DFT results

NiCr in P4/mmm, No. 123 by SOGGA11 => formation energy per atom 0.07 eV atom⁻¹
In3Ni2 in P-3m1, No. 164, +2% biaxial strain in the (11-20) plane by MS0 => density of states within about 0.2 eV of the Fermi energy 0.318 states/eV per atom
IrRhBaSi2 in I-4m2, No. 119 by HSE06 => density of states within about 0.2 eV of the Fermi energy 0.184 states/eV per atom
Sr2AlNbO6 in P4/mmm by MACE-MPA-0 (machine-learned potential) => wavenumber of the lowest-lying optical phonon at the Brillouin zone centre (negative if imaginary) 55.88 cm⁻¹
Zr2Ge in I4/mcm, No. 140 by HSE06 => elastic stiffness coefficient c33 257.0 GPa, elastic stiffness coefficient c44 112.9 GPa, ν (Hill average) 0.200, isotropic aggregate VP 6.053 km/s, shear sound speed (polycrystalline) 3.705 km/s, Debye temperature from elastic constants 449.5 K
TiSi4C5 in P3m1, No. 156 by r²SCAN+D3(BJ) => wavenumber of the lowest-lying optical phonon at the Brillouin zone centre (negative if imaginary) 97.28 cm⁻¹, one-third of the trace of the high-frequency dielectric tensor 8.618, long-wavelength refractive index n∞ averaged over polarisation directions 2.936
ordered Sn0.2Si0.8C in I-4, No. 82 by PBEsol => formation energy per atom -0.04 eV atom⁻¹
Al4AgSi in P4/mmm, No. 123 by PBEsol (remark: doubtful) => density of states within about 0.2 eV of the Fermi energy 0.360 states/eV per atom
HgAl2PbCl4 in C2/m by PBEsol (remark: without LO-TO splitting) => highest optical phonon frequency at Γ 419 cm⁻¹
ZrPd2In in Fm-3m by r2SCAN => formation energy per atom -0.76 eV atom⁻¹
ordered CdSe0.5Te0.5 in I-42d, No. 122, at 0.5 GPa by HSE06 (remark: without LO-TO splitting) => highest optical phonon frequency at Γ 180 cm⁻¹
CaN2 in I4/mmm, No. 139, on the lattice of SrN2 by PBEsol => 300 K lattice-scattering resistivity in the basal plane 70.30 μΩ cm, phonon resistivity ρph parallel to c at T = 300 K 35.03 μΩ cm, λep 0.971, conduction-electron mean free path at 300 K 2.407 nm
Al2CuPt3 in P3m1, No. 156 by r2SCAN (remark: without LO-TO splitting) => highest optical phonon frequency at Γ 404 cm⁻¹
TaCsOBrCl3 in P1, No. 1 by r2SCAN (remark: doubtful) => conduction-band effective mass 2.75 m₀
Au2AgTa3 in C2/m, No. 12 by PBEsol => density ρ 17.07 g/cm3, mean nearest-neighbour distance 2.848 Å, lattice constant a 9.256 Å, unit-cell parameter b 4.026 Å, cell parameter along the c axis 5.801 Å, β (conventional cell) 109.9 deg
ordered Sc0.75In0.25N in Pm-3m, No. 221, at 1.5 GPa by GLLB-SC => calculated direct band gap 2.141 eV
RhMo in P-6m2, No. 187 by r2SCAN => density of states within about 0.2 eV of the Fermi energy 0.908 states/eV per atom, average vF 5.002 10⁵ m/s, polarization-averaged intraband plasma energy 6.974 eV, ωp (basal plane) 7.203 eV, unscreened plasma frequency along c 6.491 eV, orientation-averaged ρλ product 6.040 10⁻¹⁶ Ω m²
ZnCd5Se4Te2 in P3m1, No. 156 by r²SCAN-L => formation energy per atom -0.63 eV atom⁻¹
InRh3 in P6_3/mmc, No. 194 by r2SCAN => formation energy per atom -0.20 eV atom⁻¹
V3Mo2 in R-3m by HSE06 => volume 13.9 Å³ per atom
CuKO in I4/mmm, No. 139, +3% biaxial strain in the (001) plane by r2SCAN (remark: without LO-TO splitting) => highest optical phonon frequency at Γ 584 cm⁻¹
Hg2SiS4 in I-42m, No. 121 by r2SCAN (remark: without LO-TO splitting) => highest optical phonon frequency at Γ 518 cm⁻¹
Au2KSbSe4 in I-42m, No. 121, on the lattice of KAg2SbSe4 by HISS => density of states within about 0.2 eV of the Fermi energy 0.016 states/eV per atom
SbB3As4 in P-4m2, No. 115 by r2SCAN => wavenumber of the lowest-lying optical phonon at the Brillouin zone centre (negative if imaginary) -84.97 cm⁻¹